First-principles data

1. amorphous SiO2 with one OH group to six Si (modelled as Si36O75H6), reaction Si-O + HBr → Si-Br + H-O of one molecule with one Si-O bond, at one 1.64 Å bond picked for a low transition state, with the attacked Si bonded to 4 O, and the leaving O to 2 Si at an angle of 125° to the bond: transition-state theory on r2SCAN+rVV10 (remark: not checked against measurements; the glass is a bond-switching model; the highest of 2 saddles; rough, as the saddle's unstable mode wasn't resolved; a higher saddle may lie on the way; no tunnelling or back reaction) log10 of the pre-exponential factor in s⁻¹ at 900 °C, including the zero-point contribution 10.6
2. organosilicate glass (SiCOH) with one methyl group to three Si (modelled as Si30C10O55H30), reaction Si-CH3 + HBr → Si-Br + CH4 of one molecule with one Si-CH3 bond, at one 1.83 Å bond picked as typical, with the attacked Si bonded to 3 O and 1 C, and the leaving C to 3 H and 1 Si at angles of 110°, 110° and 112° to the bond: transition-state theory on r2SCAN+rVV10 (remark: not checked against measurements; the glass is a bond-switching model; no tunnelling or back reaction) log10 of the pre-exponential factor in s⁻¹ at 25 °C, including the zero-point contribution 13.0, intrinsic rate constant at 400 °C with the molecule in place at the bond (log10 of the value in s⁻¹) 0.9, log₁₀ k_eff (effective rate per bond in s⁻¹, equilibrium with 1 bar gas, 400 °C) -7.5, log10 of the pre-exponential factor in s⁻¹ at 400 °C, including the zero-point contribution 12.8, intrinsic rate constant at 900 °C with the molecule in place at the bond (log10 of the value in s⁻¹) 5.9, log₁₀ k_eff (effective rate per bond in s⁻¹, equilibrium with 1 bar gas, 900 °C) -1.9